Task: estimate the r²SCAN+rVV10 result for a surface Si atom (bonded to 2 Si and Ge, and to O of the adsorbate; 3.4 Å below the adsorbate-free surface's top heavy atom) beside reacted N2O (split into N2 (with no bond to the surface) and O (on Si)) on Cl:Si0.5Ge0.5(100)-(2×1) with both atoms of every dimer singly Cl-terminated (adsorbate coverage of 0.82 per nm²) (remark: one random arrangement of the alloy; other products may be lower).
Answer: shortest Si–Si bond 2.36 Å, longest Si–Si bond length 2.37 Å, Si-Ge bond distance 2.38 Å and substrate–adsorbate bond distance d(Si–O) 1.65 Å

Q: What does r²SCAN+rVV10 give for a 3-atom Re cluster on Al(111) (lowest flat-lying form)?
A: The closest Re···Re contact within the cluster is 2.44 Å, the minimum distance to surface Al atoms is 2.48 Å, the cluster net spin magnetic moment from Hirshfeld analysis is 1.6 μB and the binding energy of the cluster to the surface, relative to the free cluster in the same frozen geometry (positive if bound) is 10.19 eV.

Task: estimate the PBEsol on r²SCAN+rVV10 geometries result for the monoclinic-phase (P21/c) HfO2 (001) capacitor with shorted O-terminated IrO2(100) top and bottom electrodes (8 cation planes thick, clamped to the polar phase's lattice, twofold axis a along the polar phase's long axis, rutile IrO2 strained to fit the film, abrupt single-domain model) (remark: not checked against measurements; the electrode is strained by up to 5.1%; an electrode reconstructed).
Answer: absolute value of the out-of-plane field E_z in the film 1.5 MV/cm

Q: What does harmonic transition-state theory on rev-vdW-DF2 give for the reaction Ru(cymene)(chd)* → Ru(chd)* + cymene* on Ru(0001) precovered with 5.7 NH per nm² (1.59 nm² cell, chd: 1,3-cyclohexadiene, cymene: p-cymene) (remark: this method missed its lab check on clean surfaces' barriers; the path may rise further; only an estimate, as no saddle converged; may be too fast, as any rise to the separated fragments isn't counted)?
A: The log10 of the rate constant of the forward reaction in s⁻¹ at 200 °C is 0.4, the log10 of the rate constant of the forward reaction in s⁻¹ at 300 °C is 2.4 and the log10 of the rate constant of the forward reaction in s⁻¹ at 400 °C is 3.8.

Task: estimate the r²SCAN on HSE06 geometries result for W at the Ti position (W_{Ti}) in rutile (titanium dioxide) (charge 0, spin 1, about Cs symmetry, nucleus: O with 1 W at 1.94 Å and 2 Ti at 1.96 to 2.06 Å, 2.06 Å from the atom with the most spin) (remark: in a test radical the isotropic part was over 25% off the all-electron value).
Answer: ¹⁷O A_iso 1.70 MHz and anisotropic ¹⁷O hyperfine coupling constant b (A∥ = a + 2b) -1.32 MHz

Task: estimate the r2SCAN result for Co at the Si position (Co_{Si}) in 3C-silicon carbide (spin magnetic moments of 1 and 2 μB in charge states 0 and -1, respectively, metastable in charge state -1).
Answer: configuration-coordinate difference ΔQ between the q = 0 and q = -1 equilibrium geometries 1.06 amu^½ Å and largest atomic displacement between the 0 and -1 charge states 0.08 Å

Task: estimate the r²SCAN ΔSCF on r²SCAN+rVV10 geometries result for an O atom (bonded to 2 O) of intact adsorbed O3 on aminated m-HfO2(001) with 3.8 bridging NH2/nm² and 3.8 bridging OH/nm² (adsorbate coverage of 0.95 per nm²) (remark: not checked against measurements; the surface is metastable, as it has a lower form; at best metastable, as a reacted form is lower; a bond of the surface opens; less sure, as electrons probably drifted into a level that the hole pulls down).
Answer: core-level O 1s binding-energy shift relative to O bonded to 2 O in gaseous O3 -8.59 eV and final-state shift ΔE_f of the O 1s level relative to O bonded to 2 O in gaseous O3 -2.67 eV

Task: estimate the r2SCAN result for N on O's site near the interface of amorphous Al2O3 on amorphous In3GaZn2O8 (0.1 Å into the amorphous In3GaZn2O8 from interface 1, at a site bonded to 1 Al + 1 Ga + 1 In, Fermi level at the VBM of amorphous In3GaZn2O8, against N2 molecules and O2 molecules) (remark: one site in one model; includes a wider rearrangement of the stack; not converged with the cell's size; an unsure charge correction; its depth differs with its charge; not checked against measurements).
Answer: formation energy, charge state +4 0.19 eV